DFT results

According to r²SCAN on r²SCAN+rVV10 geometries, a surface Al atom (bonded to 4 O, and to Cl of the adsorbate; 0.8 Å above the adsorbate-free surface's top heavy atom) beside reacted WOCl4 (split into Cl2OW (on Al and O) and 2 × Cl (on Al)) on clean α-Al<sub>2</sub>O<sub>3</sub>(0001) slab (coverage 0.73 per nm²) (remark: other products may be lower) has a ground-state Bader charge of Al of 2.48 e and a QTAIM charge of Al in the presence of the core hole, including the hole's charge of 2.88 e.
According to r²SCAN on r²SCAN+rVV10 geometries, an Al atom (in CH3Al; bonded to C, and to 3 O of the surface) of the adsorbed product of the step AlMe2* → AlMe* + Me* (earlier: AlMe3 monomer dissociates at its bond to Me) on clean wz-ZnO(10-10) surface (coverage 0.75 per nm²) (remark: the product may have lower forms) has a ground-state Bader charge of Al of 2.41 e, a QTAIM charge of Al in the presence of the core hole, including the hole's charge of 2.72 e and an increase in the adsorbate's Bader electron population with the core hole (an overestimate of the charge transfer) of 0.35.
At the r²SCAN on r²SCAN+rVV10 geometries level, an Al atom (bonded to 3 N, and to O of the surface) of intact adsorbed Al(NEt2)3 on α-cristobalite SiO2(101) with 4.9 single silanols per nm² (coverage 0.61 per nm²) (remark: at best metastable, as a reacted form is lower) shows a ground-state Bader charge of Al of 2.42 e, a QTAIM charge of Al in the presence of the core hole, including the hole's charge of 2.73 e and an increase in the adsorbate's Bader electron population with the core hole (an overestimate of the charge transfer) of 0.15.
According to r²SCAN, ZrAl3 in I4/mmm (D023 structure) has a net Bader charge of Al on the site with 8 Al and 4 Zr nearest neighbors, lower of 2 distinct values of -0.33 e, a Bader net atomic charge on Al with 8 Al and 4 Zr nearest neighbours, the higher of its 2 distinct values of -0.23 e, a Bader charge of Al on the site beside 4 Zr and 8 Al of -0.25 e and a net Bader charge of Zr on the site with 12 Al nearest neighbors of 0.81 e.
According to r²SCAN, a Vac<sub>N</sub>-Li<sub>Al</sub> pair in wurtzite AlN (charge -1, atom: Al with 3 N at 1.89 to 1.90 Å, 1.9 Å from the defect) (remark: the vacancy's electrons may be shared out unevenly) has a ground-state Bader charge of Al of 1.81 e and a change in Al Bader charge relative to the perfect crystal of -0.59 e.
At the r²SCAN level, a Si<sub>Al</sub>-N<sub>O</sub> pair in rhombohedral LaAlO<sub>3</sub> in R-3c, #167 (charge 0, atom: Al with 5 O at 1.91 to 1.94 Å and 1 N at 1.95 Å, 2.0 Å from the defect) shows a ground-state Bader charge of Al of 2.51 e and a change in Al Bader charge relative to the perfect crystal of -0.01 e.
According to r²SCAN, an added Al atom (bonded to 2 O at 1.79 to 1.82 Å and 1 Ti at 2.99 Å; 2.0 Å into the amorphous SiO2 from the electrode's outer plane) at Al on N's site (2.0 Å into the amorphous SiO2 from the electrode's outer plane) in a stack of TiN(001)/a-SiO<sub>2</sub>/TiN(001) stack with 1.7 extra O atoms per nm² (remark: one small model of the interface; atoms move off their sites) has a ground-state Bader charge of Al of 0.90 e and a number of extra electrons on the core-ionised atom in bands within approximately 1 eV of the Fermi level of 0.06.
According to r²SCAN, an Al atom (bonded to 4 O at 1.73 to 1.98 Å; 2.1 Å from the defect's centre; 3.6 Å into the amorphous Al2O3 from the electrode's outer plane) at an O vacancy (2.1 Å into the amorphous Al2O3 from the electrode's outer plane) in a stack of TiN(001)/a-Al<sub>2</sub>O<sub>3</sub>/TiN(001) stack with 5.2 extra O atoms per nm² (remark: one small model of the interface; the stack has a lower, rebuilt form) has a ground-state Bader charge of Al of 2.57 e and a number of extra electrons on the core-ionised atom in bands within approximately 1 eV of the Fermi level of 0.18.
At the r²SCAN on r²SCAN+rVV10 geometries level, an Al atom (in C4H10AlO; bonded to O and C, and to 2 Ge of the surface) of the adsorbed product of the step AlMe2(OiPr) → AlMe(OiPr)* + Me* on clean (100) surface of germanium with p(2×2) ordering of buckled dimers (coverage 0.78 per nm²) (remark: the product may have lower forms) shows a ground-state Bader charge of Al of 2.15 e, a QTAIM charge of Al in the presence of the core hole, including the hole's charge of 1.48 e and an increase in the adsorbate's Bader electron population with the core hole (an overestimate of the charge transfer) of 1.29.
According to r²SCAN on r²SCAN+rVV10 geometries, an Al atom (bonded to 9 Cu of the surface) of the adsorbed product of the step AlMe* → Al* + Me* (earlier: AlMe3 monomer dissociates at its bond to Me, then the fragment gives Me to the face) on adsorbate-free Cu(111) (coverage 1.14 per nm²) (remark: the product may have lower forms) has a ground-state Bader charge of Al of 1.42 e, a QTAIM charge of Al in the presence of the core hole, including the hole's charge of -0.01 e and an increase in the adsorbate's Bader electron population with the core hole (an overestimate of the charge transfer) of 2.42.